HSE06 gives SiPCl (P3m1) a computed energy band gap of 3.1 eV.
DD-r2SCANH with spin-orbit coupling predicts that CaGeO3 (R-3c) has a computed energy band gap of 4.9 eV.
r2SCAN gives Pb₂DySbO₆ (R3, rhombohedral) (remark: 4f levels left out) a computed energy band gap of 3.4 eV.
PBEsol predicts that MgNb₂Si₂ (P4/mbm, tetragonal) has a computed energy band gap of 0.0 eV.
HSE06 predicts that LiMg2TcN4 (Cmc21) has a computed energy band gap of 3.3 eV.
r2SCAN predicts that Ba₂HfTiO₆ (P4mm, tetragonal) has a computed energy band gap of 2.9 eV. Experimentally, BaHf0.5Ti0.5O3 (alloy, amorphous) has an optical gap of 4.6 eV (film, direct allowed transition fit, spectroscopic ellipsometry).
r2SCAN predicts that CdReCO₆ (P1̄, triclinic) has a computed energy band gap of 3.7 eV.
HSE06 gives K₂AgInP₂ (Ibam, orthorhombic) a computed energy band gap of 2.0 eV.
HSE06 predicts that AlBr₃ (Imm2, orthorhombic) has a computed energy band gap of 4.2 eV.
r2SCAN predicts that ScZrCu2 (P4/mmm) (no spin) has a computed energy band gap of 0.0 eV.
HSE06 gives Li₂MgSnSe₄ (I4̄2m, tetragonal) a computed energy band gap of 2.5 eV. In the lab, Li2MgSnSe4 (orthorhombic) shows a band gap of 2.62 eV.
HSE06 gives HfCu₂P₂ (P3̄m1, trigonal) a computed energy band gap of 0.0 eV.
r2SCAN+D4 gives Ge₂As₂Te (Cc, monoclinic) a computed energy band gap of 0.5 eV.
HSE06 predicts that K₂MgMo₂O₈·2H₂O (P1̄, triclinic) has a computed energy band gap of 5.9 eV.
HSE06 gives Ga3Nb3Si2O13 (P-62m) a computed energy band gap of 2.1 eV.
r2SCAN predicts that W₃P₂S₂ (R3m, rhombohedral) has a computed energy band gap of 0.0 eV.
HSE06 gives ScCuAsCl (P3̄m1, trigonal) a computed energy band gap of 1.4 eV.
r2SCAN gives NaGaSnO₄ (P2₁/m, monoclinic) a computed energy band gap of 3.5 eV.
DD-r2SCANH with spin-orbit coupling predicts that PbYCuSe₂S (Cmcm, orthorhombic) has a computed energy band gap of 1.9 eV.
HSE06 gives Li2ZrS3 (Immm) a computed energy band gap of 1.8 eV.
HSE06 gives RbBr₂Cl (R3m, rhombohedral) a computed energy band gap of 3.2 eV.
G0W0 with spin-orbit coupling gives Zn(NH3)CN2 (P212121) a computed energy band gap of 5.6 eV.
r2SCAN+rVV10 gives Tl₄V₂O₇ (R3̄m, rhombohedral) a computed energy band gap of 2.5 eV.
HSE06 predicts that CsSbO₂ (C2/c, monoclinic) has a computed energy band gap of 3.5 eV.